Calculated properties

GGA-PBEsol predicts that LiAgTa2O6 in R3 (-1.5% biaxial strain in the (0001) plane) has a strain energy of 4.080 meV/atom and a mean in-plane stress σ∥ (positive = tensile) of -3.572 GPa. vdW-DF2 predicts that Cd2SeTe in R3m, No. 160 (-1.5% biaxial strain in the (0001) plane) has a strain energy of 2.914 meV/atom and a mean in-plane stress σ∥ (positive = tensile) of -0.874 GPa. GGA-PBE predicts that zinc-blende cadmium telluride (-0.5% uniaxial strain along [111]) has a strain energy of 0.131 meV/atom and a uniaxial stress σ (positive in tension) of -0.231 GPa. SevenNet-l3i5 (machine-learned potential) predicts that Ga3Al3P4As2 in Pmm2 (+2% uniaxial strain along [010]) has a strain energy of 2.619 meV/atom and a uniaxial stress σ (positive in tension) of 1.932 GPa. PET-OMAD-S (machine-learned potential) predicts that t-tellurium (+1.5% biaxial strain in the (10-10) plane) has a strain energy of 2.982 meV/atom and a mean in-plane stress σ∥ (positive = tensile) of 0.807 GPa. MEAM (force field) gives CoNi3 in Cmmm, No. 65 (-1% biaxial strain in the (001) plane) a strain energy of 2.591 meV/atom and a mean in-plane stress σ∥ (positive = tensile) of -3.825 GPa. r²SCAN+rVV10 gives epsilon-iron monosilicide in P213, No. 198 (+2% biaxial strain in the (111) plane, other dimensions held) a strain energy of 15.20 meV/atom and a mean in-plane stress σ∥ (positive = tensile) of 11.05 GPa. PET-MAD-S 1.6 (machine-learned potential) gives LaRhSi3 in I4mm, No. 107 (+2.4% shear strain between [100] and [001]) a strain energy of 2.228 meV/atom and a shear component of the stress tensor of 1.627 GPa. DFT-LDA predicts that GaAlP2 in R3m (+1.2% biaxial strain in the (0001) plane) has a strain energy of 3.523 meV/atom and a mean in-plane stress σ∥ (positive = tensile) of 2.324 GPa. GGA-PBE predicts that RuPdGe2 in Pmn21, No. 31 (+1.5% biaxial strain in the (100) plane) has a strain energy of 6.005 meV/atom and a mean in-plane stress σ∥ (positive = tensile) of 4.028 GPa. GGA-PBEsol predicts that Cu2S in P43212 (+1% uniaxial strain along [110]) has a strain energy of 0.362 meV/atom and a uniaxial stress σ (positive in tension) of 0.833 GPa. GGA-PBEsol predicts that BaPbN2C2S2Cl2 in Pm, No. 6 (-2.4% uniaxial strain along [010], other dimensions held) has a strain energy of 2.262 meV/atom and a uniaxial stress σ (positive in tension) of -1.273 GPa. r2SCAN meta-GGA gives InGaPSb in Pmm2 (+2% biaxial strain in the (001) plane) a strain energy of 6.030 meV/atom and a mean in-plane stress σ∥ (positive = tensile) of 1.748 GPa. MACE-MPA-0 (machine-learned potential) predicts that Zr4CN3 in Cmmm, No. 65 (+1.5% biaxial strain in the (001) plane) has a strain energy of 8.438 meV/atom and a mean in-plane stress σ∥ (positive = tensile) of 7.119 GPa. EAM (force field) predicts that Fe3Co2Ni in Cmmm, No. 65 (+1.5% uniaxial strain along [100]) (remark: doubtful: it relaxed to a cell whose proportions differ from the given one's by over 8%) has a strain energy of 1.144 meV/atom and a uniaxial stress σ (positive in tension) of 2.206 GPa. PET-OMat-S+D3(BJ) (machine-learned potential) gives ScAl5N6 in C2/m, No. 12 (+2% uniaxial strain along [010], other dimensions held) a strain energy of 5.635 meV/atom and a uniaxial stress σ (positive in tension) of 10.08 GPa. GGA-PBEsol predicts that Ba3Sn2TiO9 in P4/mmm (-0.8% biaxial strain in the (100) plane) has a strain energy of 2.024 meV/atom and a mean in-plane stress σ∥ (positive = tensile) of -2.744 GPa. GGA-PBEsol gives SnPbSe2 in R-3m (-3.6% biaxial strain in the (10-10) plane) a strain energy of 20.33 meV/atom and a mean in-plane stress σ∥ (positive = tensile) of -3.304 GPa. GGA-PBEsol predicts that InGa2Al2N5 in Cm (+0.8% uniaxial strain along [001]) has a strain energy of 0.329 meV/atom and a uniaxial stress σ (positive in tension) of 1.194 GPa. MACE-MPA-0 (machine-learned potential) gives a sheet of BiSbGa2Te6 (+1.5% biaxial strain in its plane) a strain energy of 2.565 meV/atom and a mean in-plane 2D stress (positive = tensile) of 0.864 N/m. PET-MAD-S 1.6 (machine-learned potential) predicts that LaB6 in Pm-3m (-3% biaxial strain in the (111) plane) has a strain energy of 14.46 meV/atom and a mean in-plane stress σ∥ (positive = tensile) of -7.692 GPa. GGA-PBEsol gives Cd2HgSTe2 in Imm2, No. 44 (+1.6% uniaxial strain along [001], other dimensions held) a strain energy of 1.124 meV/atom and a uniaxial stress σ (positive in tension) of 0.865 GPa. PET-OMat-S (machine-learned potential) predicts that Ba3SrSi8 in R32 (+0.8% biaxial strain in the (11-20) plane) has a strain energy of 0.936 meV/atom and a mean in-plane stress σ∥ (positive = tensile) of 0.751 GPa. PET-OMat-S (machine-learned potential) predicts that Fe2PtNi5 in Pmm2, No. 25 (+3% uniaxial strain along [001]) has a strain energy of 5.056 meV/atom and a uniaxial stress σ (positive in tension) of 4.734 GPa. SCAN predicts that rock-salt strontium oxide in Fm-3m, No. 225 (+2% uniaxial strain along [001], other dimensions held) has a strain energy of 4.588 meV/atom and a uniaxial stress σ (positive in tension) of 3.289 GPa. non-SCC DFTB (tight binding) gives high quartz (silica) (+1.5% uniaxial strain along [1-100]) a strain energy of 1.135 meV/atom and a uniaxial stress σ (positive in tension) of 1.901 GPa. rigid-ion Morse (force field) predicts that sodalite-type tetracalcium trialuminate (-1% biaxial strain in the (001) plane) has a strain energy of 0.853 meV/atom and a mean in-plane stress σ∥ (positive = tensile) of -0.945 GPa. PET-OMat-S (machine-learned potential) predicts that Sr2InSbN4 in C2/m, No. 12 (+1.5% biaxial strain in the (001) plane) has a strain energy of 4.203 meV/atom and a mean in-plane stress σ∥ (positive = tensile) of 2.909 GPa. DFT-LDA predicts that MgZnO2 in P-4m2, No. 115 (+1% biaxial strain in the (001) plane, other dimensions held) has a strain energy of 2.148 meV/atom and a mean in-plane stress σ∥ (positive = tensile) of 2.901 GPa. r²SCAN+rVV10 gives Ga3N2Sb in P3m1, No. 156 (+2.25% biaxial strain in the (0001) plane, other dimensions held) a strain energy of 13.43 meV/atom and a mean in-plane stress σ∥ (positive = tensile) of 5.622 GPa. GGA-PBE gives cubic STO in Pm-3m, No. 221 (+0.8% biaxial strain in the (001) plane) a strain energy of 1.496 meV/atom and a mean in-plane stress σ∥ (positive = tensile) of 2.678 GPa. GGA-PBEsol predicts that KTaO3 in Pm-3m (+2.4% biaxial strain in the (111) plane, other dimensions held) has a strain energy of 20.02 meV/atom and a mean in-plane stress σ∥ (positive = tensile) of 10.17 GPa.